Calculated properties

With LAK on r2SCAN geometries, we obtain for an O atom (bonded to 1 In, 1 Ga and 2 Zn; 2.57 Å from the defect) at interstitial H (charge -1; as H on metal; nearest metals Zn at 1.7 Å, In at 1.8 Å, Ga at 3.0 Å, Zn at 3.0 Å and Ga at 3.5 Å) in amorphous InGaZnO₄ quenched at 270 K/ps (remark: such values missed their lab check; a learned potential made the glass; usually not the lowest form at this charge) a C_Q(¹⁷O) of -3.04 MHz.
With r2SCAN, we obtain for an O atom (bonded to 1 Ga and 2 Zn at 1.85 to 1.93 Å) in amorphous In-Ga-Zn oxide (In:Ga:Zn = 1:1:2) (defect-free, quenched sample 1) (remark: such values missed their lab check; a learned potential made the glass) a C_Q(¹⁷O) of 4.28 MHz and a quadrupolar asymmetry parameter ηQ of 0.32.
Calculations on an O atom (bonded to 2 In, 1 Ga and 1 Zn; 2.71 Å from the defect) at interstitial H (charge -1; as H on metal; nearest metals In at 2.0 Å, In at 2.0 Å, In at 2.3 Å, Zn at 3.0 Å and Zn at 3.0 Å) in amorphous phase of In-Ga-Zn-O with 4:2:3 cation stoichiometry with HSE06 on r2SCAN geometries (remark: such values missed their lab check; a learned potential made the glass; usually not the lowest form at this charge; includes a lasting rearrangement of the glass) yield a C_Q(¹⁷O) of 3.89 MHz.
With r2SCAN with semicore states, we obtain for an O atom (bonded to 2 Ga and 1 Zn at 1.84 to 1.95 Å) in amorphous phase of In-Ga-Zn-O with 1:3:2 cation stoichiometry (defect-free, quenched sample 1) (remark: such values missed their lab check; a learned potential made the glass) a C_Q(¹⁷O) of -2.71 MHz.
With r2SCAN with semicore states, we obtain for an O atom (bonded to 3 In and 1 Ga at 1.90 to 2.31 Å) in amorphous phase of In-Ga-Zn-O with 4:1:1 cation stoichiometry (defect-free, quenched sample 4) (remark: such values missed their lab check; a learned potential made the glass) a C_Q(¹⁷O) of 2.29 MHz.
Calculations on an O atom (bonded to 3 Zn at 1.93 to 1.96 Å) in a-Ga-Zn-O (cation ratio Ga:Zn = 1:5) (defect-free, quenched sample 1) with r2SCAN with semicore states (remark: such values missed their lab check; a learned potential made the glass) yield a C_Q(¹⁷O) of 4.31 MHz.
With HSE06 on r2SCAN geometries, we obtain for an O atom (bonded to 3 In at 2.04 to 2.13 Å) in amorphous phase of In-Ga-Zn-O with 2:2:1 cation stoichiometry (defect-free, quenched sample 5) (remark: such values missed their lab check; a learned potential made the glass) a C_Q(¹⁷O) of 5.16 MHz.
With HSE06 on r2SCAN geometries, we obtain for an O atom (bonded to 4 In at 2.16 to 2.25 Å) in a-In-Ga-O (cation ratio In:Ga = 1:1) (defect-free, quenched sample 3) (remark: such values missed their lab check; a learned potential made the glass) a C_Q(¹⁷O) of 4.08 MHz.
With r2SCAN, we obtain for an O atom (bonded to 3 In; to 3 In and 1 Ga without the defect; 2.88 Å from the defect) at an O vacancy holding one H (charge +1; as H on metal; the missing O was bonded to 2 In and 2 Zn; nearest metals In at 2.1 Å, In at 2.3 Å, Zn at 2.5 Å, Zn at 3.1 Å and In at 3.7 Å) in amorphous phase of In-Ga-Zn-O with 2:1:2 cation stoichiometry (remark: such values missed their lab check; a learned potential made the glass; the sign means little, as η is near 1) a C_Q(¹⁷O) of 3.44 MHz and a quadrupolar asymmetry parameter ηQ of 0.94.
Calculations on an O atom (bonded to 4 In at 2.10 to 2.28 Å) in amorphous phase of In-Ga-Zn-O with 3:1:1 cation stoichiometry (defect-free, quenched sample 2) with r2SCAN with semicore states (remark: such values missed their lab check; a learned potential made the glass) yield a C_Q(¹⁷O) of 2.76 MHz.
With r2SCAN, we obtain for an O atom (bonded to 3 Ga; 3.77 Å from the defect) at an O vacancy holding two H (charge +2; as one H on metal and a hydroxyl; the missing O was bonded to 2 In, 1 Ga and 1 Zn; nearest metals Zn at 2.0 Å, Ga at 2.1 Å, In at 2.5 Å, In at 2.9 Å and Ga at 3.2 Å) in amorphous phase of In-Ga-Zn-O with 1:2:1 cation stoichiometry (remark: such values missed their lab check; a learned potential made the glass) a C_Q(¹⁷O) of 5.02 MHz and a quadrupolar asymmetry parameter ηQ of 0.70.
Calculations on an O atom (bonded to 1 In and 3 Zn at 1.99 to 2.07 Å) in a-In-Zn-O (cation ratio In:Zn = 1:3) (defect-free, quenched sample 1) with r2SCAN (remark: such values missed their lab check; a learned potential made the glass) yield a C_Q(¹⁷O) of -2.86 MHz and a quadrupolar asymmetry parameter ηQ of 0.25.
With HSE06 on r2SCAN geometries, we obtain for an O atom (bonded to 1 Ga and 3 Zn at 1.87 to 2.14 Å) in amorphous phase of In-Ga-Zn-O with 1:1:4 cation stoichiometry (defect-free, quenched sample 1) (remark: such values missed their lab check; a learned potential made the glass) a C_Q(¹⁷O) of 2.82 MHz.
With r2SCAN, we obtain for an O atom (bonded to 3 In and 1 Zn; 3.24 Å from the defect) at an O vacancy holding one H (charge +1; as H on metal; the missing O was bonded to 3 In and 1 Zn; nearest metals Zn at 1.6 Å, In at 2.1 Å, In at 2.6 Å, Zn at 3.0 Å and In at 3.0 Å) in amorphous phase of In-Ga-Zn-O with 5:1:3 cation stoichiometry (remark: such values missed their lab check; a learned potential made the glass) a C_Q(¹⁷O) of -2.60 MHz and a quadrupolar asymmetry parameter ηQ of 0.16.
Calculations on an O atom (bonded to 1 Ga and 2 Zn; 3.63 Å from the defect) at interstitial H (charge -1; as H on metal; nearest metals Ga at 1.7 Å, Ga at 1.7 Å, Ga at 2.8 Å, Ga at 3.1 Å and Zn at 3.3 Å) in amorphous phase of In-Ga-Zn-O with 2:1:1 cation stoichiometry with r2SCAN (remark: such values missed their lab check; a learned potential made the glass; usually not the lowest form at this charge) yield a C_Q(¹⁷O) of 5.55 MHz and a quadrupolar asymmetry parameter ηQ of 0.52.
With r2SCAN, we obtain for an O atom (bonded to 2 Ga and 1 Zn; 3.89 Å from the defect) at interstitial H (charge -1; as H on metal; nearest metals Zn at 1.7 Å, In at 1.8 Å, In at 2.7 Å, Zn at 3.3 Å and In at 3.4 Å) in amorphous phase of In-Ga-Zn-O with 1:3:6 cation stoichiometry (remark: such values missed their lab check; a learned potential made the glass; usually not the lowest form at this charge) a C_Q(¹⁷O) of 5.22 MHz and a quadrupolar asymmetry parameter ηQ of 0.56.
Calculations on an O atom (bonded to 2 In and 1 Ga at 1.82 to 2.04 Å) in amorphous phase of In-Ga-Zn-O with 3:1:2 cation stoichiometry (defect-free, quenched sample 3) with r2SCAN with semicore states (remark: such values missed their lab check; a learned potential made the glass) yield a C_Q(¹⁷O) of 5.51 MHz.
Calculations on an O atom (bonded to 3 In and 2 Zn at 2.05 to 2.33 Å) in amorphous In-Zn oxide (In:Zn = 1:2) (defect-free, quenched sample 1) with r2SCAN with semicore states (remark: such values missed their lab check; a learned potential made the glass) yield a C_Q(¹⁷O) of -2.44 MHz.
Calculations on an O atom (bonded to 1 Ga and 2 Zn; 3.49 Å from the defect) at interstitial H (charge +1; as a hydroxyl; nearest metals Zn at 2.3 Å, Zn at 2.4 Å, Zn at 2.5 Å, Zn at 2.8 Å and Zn at 3.2 Å) in a-Ga-Zn-O (cation ratio Ga:Zn = 1:1) with r2SCAN (remark: such values missed their lab check; a learned potential made the glass) yield a C_Q(¹⁷O) of -4.40 MHz and a quadrupolar asymmetry parameter ηQ of 0.72.
With r2SCAN, we obtain for an O atom (bonded to 2 In and 1 Ga; 2.61 Å from the defect) at an O vacancy (charge +2; the missing O was bonded to 3 In and 1 Ga; nearest metals In at 2.1 Å, In at 2.5 Å, In at 2.5 Å, Ga at 2.8 Å and Ga at 3.7 Å) in amorphous phase of In-Ga-Zn-O with 3:2:1 cation stoichiometry (remark: such values missed their lab check; a learned potential made the glass) a C_Q(¹⁷O) of 5.91 MHz and a quadrupolar asymmetry parameter ηQ of 0.34.
Calculations on an O atom (bonded to 3 Ga; 2.59 Å from the defect) at interstitial H (charge -1; as a hydroxyl; nearest metals Ga at 2.3 Å, In at 2.6 Å, Ga at 2.7 Å, In at 3.0 Å and Ga at 3.5 Å) in a-In-Ga-O (cation ratio In:Ga = 2:1) with HSE06 on r2SCAN geometries (remark: such values missed their lab check; a learned potential made the glass; it may ionize in a larger cell; metals trap two of the electrons, and in HSE06 such forms are almost never as stable as charge +1; includes a lasting rearrangement of the glass) yield a C_Q(¹⁷O) of 4.62 MHz.
With LAK on r2SCAN geometries, we obtain for an O atom (neighbours Ga at 1.86 Å (which has 4 O), Ga at 1.90 Å (5 O), Ga at 2.04 Å (5 O); 3.81 Å from the defect) at an O vacancy (charge 0; the missing O was bonded to 3 Ga; nearest metals Ga at 1.4 Å, Ga at 1.6 Å, Ga at 2.3 Å, Zn at 3.2 Å and Ga at 3.3 Å) in a-Ga-Zn-O (cation ratio Ga:Zn = 2:1) (remark: such values missed their lab check; a learned potential made the glass) a C_Q(¹⁷O) of 4.47 MHz and a quadrupolar asymmetry parameter ηQ of 0.40.
Calculations on an O atom (of a hydroxyl; neighbours In at 2.18 Å (which has 5 O), In at 2.30 Å (6 O), In at 2.63 Å (6 O); H at 0.978 Å; 0.98 Å from the defect) at interstitial H (charge +1; as a hydroxyl; nearest metals Zn at 2.7 Å, In at 2.7 Å, In at 2.9 Å, Zn at 3.0 Å and In at 3.2 Å) in a-In-Zn-O (cation ratio In:Zn = 2:1) with r2SCAN (remark: such values missed their lab check; a learned potential made the glass) yield a C_Q(¹⁷O) of -5.54 MHz and a quadrupolar asymmetry parameter ηQ of 0.08.
With r2SCAN, we obtain for an O atom (bonded to 1 In and 2 Ga; 2.55 Å from the defect) at an O vacancy holding two H (charge +2; as one H on metal and a hydroxyl; the missing O was bonded to 1 In and 3 Ga; nearest metals Ga at 1.9 Å, Ga at 2.2 Å, Ga at 2.3 Å, In at 2.5 Å and Ga at 3.6 Å) in a-In-Ga-O (cation ratio In:Ga = 1:5) (remark: such values missed their lab check; a learned potential made the glass) a C_Q(¹⁷O) of 5.32 MHz and a quadrupolar asymmetry parameter ηQ of 0.21.